Calculated properties

| formula | symmetry | method | reflectance (λ = 450 nm) [%] | reflectance (λ = 550 nm) [%] | reflectance (λ = 633 nm) [%] | reflectance (λ = 650 nm) [%] |
|---|---|---|---|---|---|---|
| Ir5In7 | I4mm | r2SCAN meta-GGA | 47 | 51 | 56 | 58 |